Calculated properties

Within r2SCAN, IrNi4La2Sb3 (space group P-4m2) is found to have a magnitude of the Ir quadrupole coupling constant of 157 MHz and a highest-frequency Ir NQR line of 78.5 MHz.
CuIrSr (space group Imma) was studied in r2SCAN, where its magnitude of the Ir quadrupole coupling constant equals 365 MHz and its highest-frequency Ir NQR line equals 182 MHz.
Within r2SCAN, AuCu4Mn (space group Pmmm) is found to have a magnitude of the Au quadrupole coupling constant of 131 MHz and a highest-frequency Au NQR line of 75.4 MHz.
IrCoBa2 (space group R3m) was studied in r2SCAN+rVV10, where its magnitude of the Ir quadrupole coupling constant equals 205 MHz and its highest-frequency Ir NQR line equals 102 MHz.
Ir2SrB2 (space group Fddd) was studied in r2SCAN, where its magnitude of the Ir quadrupole coupling constant equals 658 MHz and its highest-frequency Ir NQR line equals 331 MHz.
Within r2SCAN, SnAu4Pd4 (space group I4/mmm) is found to have a magnitude of the Au quadrupole coupling constant of 116 MHz and a highest-frequency Au NQR line of 61.0 MHz.
Within r2SCAN, AuScSb2 (space group Cm) is found to have a magnitude of the Au quadrupole coupling constant of 156 MHz and a highest-frequency Au NQR line of 79.3 MHz.
Ir2CoMn (space group I-4m2) was studied in r2SCAN, where its magnitude of the Co quadrupole coupling constant equals 18.7 MHz and its highest-frequency Co NQR line equals 3.90 MHz.
La8CoNi2Rh (space group P2/m) was studied in r2SCAN, where its magnitude of the Ni quadrupole coupling constant equals 31.4 MHz, its highest-frequency Ni NQR line equals 16.7 MHz, its V_zz(Rh) equals 10.9 ×10²¹ V/m² and its η_Q(Rh) equals 0.80.
Within r2SCAN, Ga2InAuSr (space group Imm2) is found to have a magnitude of the Au quadrupole coupling constant of 155 MHz and a highest-frequency Au NQR line of 77.5 MHz.
Within r2SCAN+rVV10, Ba8ZnN2 (space group C2/m) is found to have a magnitude of the N quadrupole coupling constant of 0.076 MHz and a highest-frequency N NQR line of 0.062 MHz.
PdCa2SrBa (space group P4/mmm) was studied in r2SCAN, where its magnitude of the Sr quadrupole coupling constant equals 65.4 MHz, its highest-frequency Sr NQR line equals 10.9 MHz and its η_Q(Ca) equals 0.06.
IrLaAs (space group P6_3/mmc) was studied in r2SCAN, where its magnitude of the Ir quadrupole coupling constant equals 571 MHz and its highest-frequency Ir NQR line equals 286 MHz.
Within r2SCAN, AuPdLaSi2 (space group I-4m2) is found to have a magnitude of the Pd quadrupole coupling constant of 7.61 MHz, a highest-frequency Pd NQR line of 2.28 MHz, a V_zz(Au) of -4.07 ×10²¹ V/m², a η_Q(Au) of 0.00, a magnitude of the Au quadrupole coupling constant of 53.8 MHz and a highest-frequency Au NQR line of 26.9 MHz.
Cs2IrF6 (space group P-3m1) was studied in r2SCAN, where its magnitude of the Ir quadrupole coupling constant equals 871 MHz and its highest-frequency Ir NQR line equals 436 MHz.
HgTh2 (space group I4/mcm) was studied in r2SCAN, where its magnitude of the Hg quadrupole coupling constant equals 191 MHz and its highest-frequency Hg NQR line equals 95.6 MHz.
Within r2SCAN+rVV10, NaAuTe (space group P63/mmc) is found to have a magnitude of the Au quadrupole coupling constant of 436 MHz and a highest-frequency Au NQR line of 218 MHz.
Within r2SCAN, LiHgGaF6 (space group P-31c) is found to have a magnitude of the Hg quadrupole coupling constant of 31.6 MHz and a highest-frequency Hg NQR line of 15.8 MHz.
IrAlCl6 (space group C2) was studied in r2SCAN+rVV10, where its magnitude of the Ir quadrupole coupling constant equals 6.75 MHz and its highest-frequency Ir NQR line equals 3.72 MHz.
Within r2SCAN, Ir4NbCa2Ge3 (space group P-4m2) is found to have a magnitude of the Nb quadrupole coupling constant of 1.24 MHz and a highest-frequency Nb NQR line of 0.207 MHz.
Ga2PtIrFe2Ti2 (space group P-4m2) was studied in r2SCAN, where its magnitude of the Ir quadrupole coupling constant equals 59.3 MHz, its highest-frequency Ir NQR line equals 29.7 MHz, its V_zz(Pt) equals 3.76 ×10²¹ V/m² and its η_Q(Pt) equals 0.81.
Ga2Ir2Sr (space group Fddd) was studied in r2SCAN, where its magnitude of the Ir quadrupole coupling constant equals 631 MHz and its highest-frequency Ir NQR line equals 316 MHz.
Within r2SCAN, Al2Ca5Sb (space group I4/mcm) is found to have a magnitude of the Sb quadrupole coupling constant of 1.47 MHz and a highest-frequency Sb NQR line of 0.441 MHz.
Within r2SCAN, Sc4Ir2Au (space group R-3m) is found to have a magnitude of the Au quadrupole coupling constant of 18.0 MHz and a highest-frequency Au NQR line of 9.01 MHz.